First-principles data

1. CH3C(CH2)N on the Si-terminated (111) surface of CoSi2 precovered with 5.4 N/nm², 1.12 nm² surface supercell: rev-vdW-DF2 (remark: the surface itself rearranges; the layer has a lower arrangement that the search missed; may include a further rebuilding of the surface; the layer is metastable) d(C_ads–Si_surf), shortest 1.89 Å, d(N_ads–Si_surf), shortest 1.76 Å, d(N_ads–Co_surf), shortest 1.98 Å, r_max(C–H), adsorbate-internal bonds 1.11 Å, maximum C–C bond distance in the adsorbate 1.50 Å, C–N bond distance in the adsorbate 1.29 Å